Simulation summary

PBEsol gives the band of the symmetric Si-C stretch of CH3 bonded to Si (mixed with the symmetric Si-O stretch of O bonded to two Si; one mode per cell) at the reacting site before the step O-SiMe3* + ZrCp(NMe2)3 → O-Zr(C5H5)(NMe2)2* + SiMe3(NMe2) (earlier: SiMe3(NMe2) binds at O-H and loses NMe2 as HNMe2) on α-cristobalite SiO2(101) with 4.9 single silanols per nm² (1.6 nm² cell) (remark: such values missed their lab check in r2SCAN+rVV10; less sure, as it couples to atoms that were held) a harm. freq. of 586 cm⁻¹.